Simulation summary

* a free-standing (001) film of 6 cation layers cut from antipolar orthorhombic (Pbca) HfO2, indexed on a 10.0 × 5.2 × 5.0 Å cell, with 2 HF taken up on each face per 52 Å² cell: r²SCAN+rVV10 (remark: the same calculation in HSE06 missed its lab check; sensitive to the arrangement of H; the k-mesh can miss a band edge) ionisation energy (from the bulk band edge, mean of both faces) 8.36 eV
* freestanding ZrO2 membrane with (-101) faces and 8 cation layers, derived from the monoclinic P21/c polymorph, with 1 × (O replaced by 2 Cl) on each face per 35 Å² cell: one-shot HSE06 on r²SCAN+rVV10 orbitals and geometries (remark: not checked against measurements; the k-mesh can miss a band edge) ionisation energy (mean of both faces) 9.10 eV, electron affinity (mean of both faces) 4.27 eV, computed band gap (counting any surface states) 4.8 eV
* a free-standing (110) film of 10 cation layers cut from polar orthorhombic (Pca21) Hf0.5Zr0.5O2, polar axis c, Hf and Zr in alternate planes, bare: one-shot HSE06 on r²SCAN+rVV10 orbitals and geometries (remark: this method missed its lab check; the k-mesh can miss a band edge) ionisation energy (from the bulk band edge, mean of both faces) 6.91 eV